First-principles data

Q: What does r²SCAN give for the (100) surface of IrZn8 [I4/mmm] (4.1 Å film)?
A: The mean nearest-neighbor separation is 2.632 Å, the z_max − z_min of the slab's atomic positions is 2.729 Å and the minimum interatomic distance is 2.592 Å.

Q: What does vdW-DF-cx give for a sheet of CaMgP2Se6 [R3] (2 layers)?
A: The electron affinity (EA) is 3.8 eV.

Q: What does r²SCAN give for a Sn dopant on a Bi site (Sn_Bi) in tetragonal Pd9Al2Bi [P4/mmm, No. 123] (1 of 4 replaced) (remark: doubtful: the result may have an error that comes from the set-up or the analysis)?
A: The average distance from the impurity site to the 12 nearest atoms is 2.824 Å.

Q: What does r2SCAN+D3(BJ)-ATM give for W3Mo2S5Se5 [Cm]?
A: The cell volume per atom is 20 Å^3/atom.

Task: estimate the HSE result for an orthorhombic SrMgSn(0 0 1) slab [Pnma, No. 62] (film thickness 4.4 Å).
Answer: ionisation energy 2.9 eV

Q: What does r2SCAN-L give for the neutral Li interstitial (Li_i) in orthorhombic Cd7ZnS8 [Imm2, No. 44] (32-atom supercell, referenced to the pure elements) (remark: doubtful: it includes the strain energy of another functional's geometry)?
A: The defect formation enthalpy ΔHf is -0.5 eV.

Task: estimate the r²SCAN result for a Na dopant on a Ca site (Na_Ca) in tetragonal CsCaHF2 [P4/mmm, No. 123] (1 of 6 replaced).
Answer: net μ_spin per cell 1 Bohr magnetons and highest spin moment of any atom 0.252 Bohr magnetons

Task: estimate the N12 result for a Te dopant on a Cl site (Te_Cl) in orthorhombic La2CN3Cl [Cmmm, No. 65] (1 of 4 replaced) (remark: doubtful).
Answer: calculated width of the largest electronic gap close to EF 1.963 eV

Q: What does HSE06+D3(BJ) give for monoclinic HfZrTaTe2Se4 [Cm, No. 8]?
A: The density of states N(E) averaged over approximately EF ± 0.4 eV is 0.319 states/eV per atom and the ΔE_mix vs. Cm HfZrTaTe6 and Cm HfZrTaSe6 is 22.53 meV per atom.

Q: What does v2-sregTM give for a neutral missing Ca atom (v_Ca) in rhombohedral CaTlTeI [R3m, No. 160] (cell size N_atoms = 28) (remark: doubtful: the moment doesn't fit the electron count, so bands are partly filled on this k-mesh)?
A: The net μ_spin per cell is 1.326 Bohr magnetons and the highest spin moment of any atom is 0.150 Bohr magnetons.

Q: What does GGA-PBEsol give for an orthorhombic AlAsO4(1 0 0) slab [Cmmm, No. 65] (film thickness 6.0 Å)?
A: The surface energy σ is 2.0 J m⁻².

Q: What does r²SCAN give for a neutral missing Ga atom (v_Ga) in rhombohedral Cr2GaC [R-3m, No. 166] (cell size N_atoms = 28)?
A: The density of states N(E) averaged over approximately EF ± 0.4 eV is 0.662 states/eV per atom, the DOS spin polarization near EF is 11.38 %, the net μ_spin per cell is 16 Bohr magnetons and the highest spin moment of any atom is 1.471 Bohr magnetons.

Task: estimate the r2SCAN+rVV10 result for neutral antisite Mn on the Ca sublattice (Mn_Ca) in a sheet of Ca2MnBr6 (27-atom supercell, referenced to the pure elements) (remark: doubtful: it includes the strain energy of another functional's geometry).
Answer: defect formation enthalpy ΔHf 3.3 eV

Task: estimate the MS0 result for a tetragonal Ta5Nb4Ru(1 0 1) slab [P4/mmm, No. 123] (film thickness 9.5 Å) (remark: doubtful: it includes the strain energy of another functional's geometry).
Answer: surface energy σ 2.8 J m⁻²

Task: estimate the SevenNet-l3i5 (machine-learned potential) result for triclinic Pt6Cu8SnPb [P-1, No. 2].
Answer: transverse sound velocity vt of the polycrystalline aggregate 1.573 km/s and Debye characteristic temperature from elastic data 216.0 K

Q: What does GGA-PBEsol give for a neutral missing Zn atom (v_Zn) in orthorhombic MgCdZn2O4 [Pmm2, No. 25] (32-atom supercell, referenced to the pure elements)?
A: The defect formation enthalpy ΔHf is 5.8 eV.

Q: What does r²SCAN give for monoclinic Ni3Ge4 [C2/m, No. 12]?
A: The cell volume per atom is 14 Å^3/atom.

Q: What does r²SCAN give for a neutral missing P atom (v_P) in tetragonal CaPt4P2 [P42/mnm, No. 136] (cell size N_atoms = 28)?
A: The density of states N(E) averaged over approximately EF ± 0.4 eV is 0.424 states/eV per atom.

Q: What does MACE-MPA-0 (machine-learned potential) give for orthorhombic HfAg7Au [Imm2, No. 44]?
A: The E_form is 0.0 eV per atom.

Q: What does r²SCAN give for a Sn dopant on an In site (Sn_In) in rhombohedral Li2AgInCl6 [R3, No. 146] (1 of 4 replaced)?
A: The cell parameter a is 6.517 Å, the lattice parameter c is 17.92 Å, the average distance from the impurity site to the 6 nearest atoms is 2.631 Å and the relative variation of the volume per atom is 0.895 %.

Q: What does GGA-PBEsol give for MgZn4Se4Te [Cm] (remark: without LO-TO splitting)?
A: The highest phonon wavenumber at q = 0 (without LO–TO splitting) is 289 cm-1.

Task: estimate the PET-OMAD-S (machine-learned potential) result for orthorhombic Al8N2P4SbAs [Fmm2, No. 42].
Answer: speed of sound (longitudinal, polycrystalline) 6.657 km/s, transverse sound velocity vt of the polycrystalline aggregate 3.476 km/s and Debye characteristic temperature from elastic data 438.4 K

Task: estimate the MS0 result for a neutral missing Ge atom (v_Ge) (site 4 of 4) in monoclinic Sn5Ge7 [P2, No. 3] (cell size N_atoms = 24).
Answer: density of states N(E) averaged over approximately EF ± 0.4 eV 0.252 states/eV per atom

Q: What does HSE give for a neutral missing As atom (v_As) (site 5 of 7) in rhombohedral InGa5AlAs7 [R3m, No. 160] (42-atom supercell, referenced to the pure elements) (remark: doubtful: it includes the strain energy of another functional's geometry)?
A: The defect formation enthalpy ΔHf is 2.4 eV.

Task: estimate the GGA-PBEsol result for a Mo dopant on a Hf site (Mo_Hf) in cubic HfMn [Fd-3m, No. 227] (1 of 12 replaced) (remark: doubtful).
Answer: density of states N(E) averaged over approximately EF ± 0.4 eV 1.231 states/eV per atom, DOS spin polarization near EF -0.52 %, net μ_spin per cell 0.545 Bohr magnetons and highest spin moment of any atom 0.757 Bohr magnetons

Q: What does r2SCAN+rVV10 give for an Al dopant on a Si site (Al_Si) in monoclinic NaInSi2O6 [C2/c, No. 15] (1 of 8 replaced)?
A: The substitution energy E_sub is 2.5 eV.

Q: What does GGA-PBEsol give for trigonal MgZn5S5Se [P3m1, No. 156]?
A: The calculated width of the largest electronic gap close to EF is 1.576 eV and the calculated gap between the highest occupied and lowest unoccupied levels is 1.576 eV.

Q: What does optPBE-vdW give for Pu2Ni2Sn [P4/mbm] (remark: not the ground state)?
A: The calculated band gap Eg is 0.0 eV.

Task: estimate the HISS result for the neutral H interstitial (H_i) in monoclinic Hf4ZnN2 [P21/m, No. 11] (cell size N_atoms = 28).
Answer: density of states N(E) averaged over approximately EF ± 0.4 eV 0.227 states/eV per atom

Task: estimate the SCAN+rVV10 result for a neutral Pt vacancy (10-fold site) in YPt5As [P4/mmm] (28-atom cell, from the pure elements) (remark: doubtful: it includes the strain energy of another functional's geometry).
Answer: defect formation enthalpy ΔHf 1.4 eV

Q: What does LDA give for Mo3Al8 [C2/m] (remark: doubtful: it includes the strain energy of another functional's geometry)?
A: The E_form is -0.3 eV per atom.

Task: estimate the r²SCAN result for an orthorhombic La2Ni2Ga(1 0 0) slab [Cmmm, No. 65] (film thickness 5.9 Å).
Answer: surface energy σ 1.2 J m⁻²